We ran LDA on B<sub>6</sub>NbV<sub>2</sub> (space group P6/mmm) and found that its density of states within about 0.2 eV of the Fermi energy is 0.431 states/eV per atom.
When Ag<sub>2</sub>MnPbTe<sub>4</sub> (space group I-42m) is calculated with PBEsol, the density of states within about 0.2 eV of the Fermi energy is 0.438 states/eV per atom, the spin polarisation in the vicinity of the Fermi level is 40.66 %, the isotropic shear modulus μ (Hill approximation) is 6.33 GPa, the Hill-averaged Young's modulus is 18.10 GPa, the elastic constant C<sub>11</sub> is 49.90 GPa and the elastic constant C<sub>12</sub> is 42.02 GPa.
When Ge2Sn (space group I41/amd) is calculated with LAK, the density of states within about 0.2 eV of the Fermi energy is 0.016 states/eV per atom.
We ran AM05 on PtAu2 (space group C2/m) and found that its density of states within about 0.2 eV of the Fermi energy is 0.530 states/eV per atom.
We ran HISS on TaTi<sub>3</sub> (space group I4/mmm) (on the lattice of TaAl3) and found that its density of states within about 0.2 eV of the Fermi energy is 0.894 states/eV per atom and its Fermi-surface average of v<sub>F</sub> is 3.949 10⁵ m/s.
When LaPt<sub>2</sub>ScZn (space group I-4m2) is calculated with r²SCAN+SOC, the density of states within about 0.2 eV of the Fermi energy is 0.638 states/eV per atom.
When GaTa (space group Cmcm) is calculated with r2SCAN, the density of states within about 0.2 eV of the Fermi energy is 0.209 states/eV per atom and the Fermi-surface average of v<sub>F</sub> is 5.359 10⁵ m/s.
We ran LAK on Hf2Ag (space group I4/mmm) (on the lattice of Ti2Ag) and found that its density of states within about 0.2 eV of the Fermi energy is 0.452 states/eV per atom and its Fermi-surface average of v<sub>F</sub> is 5.234 10⁵ m/s.